First-principles data

an O vacancy with added H near the interface of SiO2 on Si0.75Ge0.25(110) strained to Si, 0.3 Å into the amorphous SiO2 from interface 1 by HSE06 (remark: one site in one model; not checked against measurements) → energy gained by binding H, relative to interstitial H 5.2 Å into a-SiO2, for EF at the Si0.75Ge0.25 valence-band edge 0.43 eV, binding energy of H relative to an interstitial H 5.2 Å into the amorphous SiO2, EF at the Si0.75Ge0.25 midgap (positive = bound) 0.47 eV, H passivation (binding) energy vs. interstitial H at 5.2 Å depth in amorphous SiO2, EC − EF = 0 in Si0.75Ge0.25, positive if bound 1.03 eV